Simulation summary

Formula; Space group; Case; Method; sum of Co atomic spin populations [electrons]; sum of Ga atomic spin populations [electrons]; sum of N atomic spin populations [electrons]
wurtzite GaN; P63mc; interstitial Co, charge +1, spin 1, about C3v symmetry; PBEsol on HSE06 geometries; 1.68; 0.05; 0.28